Within AMSET without the carriers' screening of phonons (r²SCAN's bands fitted to HSE06's, with spin-orbit coupling), Na2MgSi (space group P6_3/mmc, #194) (temperature: 600, bands: hse06, carriers: holes, doping: 19) is found to have an AMSET hole drift mobility at T = 600 K of 28 cm²/Vs, an AMSET-calculated p-type mobility at 600 K along the axis with the second-highest mobility of 42 cm²/Vs, a POP share of the total hole scattering rate at 600 K (pure crystal) of 81 %, a polar optical phonon scattering rate of holes in the pure crystal at 600 K of 79.7 per ps, a hole drift mobility μ computed using AMSET at a carrier density of 10¹⁹ cm⁻³ and 600 K of 25 cm²/Vs and an electrical conductivity σ computed with AMSET for 10¹⁹ cm⁻³ hole doping at 600 K of 48 S/cm.

Within AMSET without the carriers' screening of phonons (r²SCAN's bands fitted to HSE06's, with spin-orbit coupling), Zn2AuAlTe4 (space group I-42m, #121) (temperature: 600, bands: hse06, carriers: holes, doping: 19) is found to have an AMSET hole drift mobility at T = 600 K of 37 cm²/Vs, an AMSET-calculated p-type mobility at 600 K along the axis with the second-highest mobility of 36 cm²/Vs, a POP share of the total hole scattering rate at 600 K (pure crystal) of 95 %, a polar optical phonon scattering rate of holes in the pure crystal at 600 K of 81.3 per ps, a hole drift mobility μ computed using AMSET at a carrier density of 10¹⁹ cm⁻³ and 600 K of 31 cm²/Vs and an electrical conductivity σ computed with AMSET for 10¹⁹ cm⁻³ hole doping at 600 K of 49 S/cm.

Within AMSET without the carriers' screening of phonons (r²SCAN's bands fitted to HSE06's, with spin-orbit coupling), CsPbSb (space group P6_3mc, #186) (temperature: 600, bands: hse06, carriers: holes, doping: 19) is found to have an AMSET hole drift mobility at T = 600 K of 142 cm²/Vs, an AMSET-calculated p-type mobility at 600 K along the axis with the second-highest mobility of 153 cm²/Vs, a POP share of the total hole scattering rate at 600 K (pure crystal) of 91 %, a polar optical phonon scattering rate of holes in the pure crystal at 600 K of 47.7 per ps, a hole drift mobility μ computed using AMSET at a carrier density of 10¹⁹ cm⁻³ and 600 K of 99 cm²/Vs and an electrical conductivity σ computed with AMSET for 10¹⁹ cm⁻³ hole doping at 600 K of 161 S/cm.

Within AMSET without the carriers' screening of phonons (r²SCAN's bands fitted to HSE06's, with spin-orbit coupling), CuAsTeSe (space group Pnma, #62) (temperature: 600, bands: hse06, carriers: holes, doping: 19) is found to have an AMSET hole drift mobility at T = 600 K of 30 cm²/Vs, an AMSET-calculated p-type mobility at 600 K along the axis with the second-highest mobility of 26 cm²/Vs, a POP share of the total hole scattering rate at 600 K (pure crystal) of 92 %, a polar optical phonon scattering rate of holes in the pure crystal at 600 K of 53.2 per ps, a hole drift mobility μ computed using AMSET at a carrier density of 10¹⁹ cm⁻³ and 600 K of 26 cm²/Vs and an electrical conductivity σ computed with AMSET for 10¹⁹ cm⁻³ hole doping at 600 K of 42 S/cm.

Within AMSET without the carriers' screening of phonons (r²SCAN's bands fitted to HSE06's, with spin-orbit coupling), CuSbTe2 (space group Pnma, #62) (temperature: 600, bands: hse06, carriers: holes, doping: 19) is found to have an AMSET hole drift mobility at T = 600 K of 15 cm²/Vs, an AMSET-calculated p-type mobility at 600 K along the axis with the second-highest mobility of 16 cm²/Vs, a POP share of the total hole scattering rate at 600 K (pure crystal) of 91 %, a polar optical phonon scattering rate of holes in the pure crystal at 600 K of 100.2 per ps, a hole drift mobility μ computed using AMSET at a carrier density of 10¹⁹ cm⁻³ and 600 K of 15 cm²/Vs and an electrical conductivity σ computed with AMSET for 10¹⁹ cm⁻³ hole doping at 600 K of 23 S/cm.

Within AMSET without the carriers' screening of phonons (r²SCAN's bands fitted to HSE06's, with spin-orbit coupling), CaSb2Te4 (space group R-3m, #166) (temperature: 600, bands: hse06, carriers: holes, doping: 19) is found to have an AMSET hole drift mobility at T = 600 K of 23 cm²/Vs, an AMSET-calculated p-type mobility at 600 K along the axis with the second-highest mobility of 30 cm²/Vs, a POP share of the total hole scattering rate at 600 K (pure crystal) of 94 %, a polar optical phonon scattering rate of holes in the pure crystal at 600 K of 142.4 per ps, a hole drift mobility μ computed using AMSET at a carrier density of 10¹⁹ cm⁻³ and 600 K of 20 cm²/Vs and an electrical conductivity σ computed with AMSET for 10¹⁹ cm⁻³ hole doping at 600 K of 32 S/cm.

Within AMSET without the carriers' screening of phonons (r²SCAN's bands fitted to HSE06's, with spin-orbit coupling), AuS (space group C2/m, #12) (temperature: 600, bands: hse06, carriers: holes, doping: 19) is found to have an AMSET hole drift mobility at T = 600 K of 96 cm²/Vs, an AMSET-calculated p-type mobility at 600 K along the axis with the second-highest mobility of 99 cm²/Vs, a POP share of the total hole scattering rate at 600 K (pure crystal) of 56 %, a polar optical phonon scattering rate of holes in the pure crystal at 600 K of 14.9 per ps, a hole drift mobility μ computed using AMSET at a carrier density of 10¹⁹ cm⁻³ and 600 K of 52 cm²/Vs and an electrical conductivity σ computed with AMSET for 10¹⁹ cm⁻³ hole doping at 600 K of 83 S/cm.

Ag2ZnTiSe4 (space group I-42m) (temperature: 600, bands: hse06, carriers: holes, doping: 19) was studied in AMSET without the carriers' screening of phonons (r²SCAN's bands fitted to HSE06's, with spin-orbit coupling), where its AMSET hole drift mobility at T = 600 K equals 6 cm²/Vs, its AMSET-calculated p-type mobility at 600 K along the axis with the second-highest mobility equals 10 cm²/Vs, its POP share of the total hole scattering rate at 600 K (pure crystal) equals 94 %, its polar optical phonon scattering rate of holes in the pure crystal at 600 K equals 208.0 per ps, its hole drift mobility μ computed using AMSET at a carrier density of 10¹⁹ cm⁻³ and 600 K equals 6 cm²/Vs and its electrical conductivity σ computed with AMSET for 10¹⁹ cm⁻³ hole doping at 600 K equals 9 S/cm.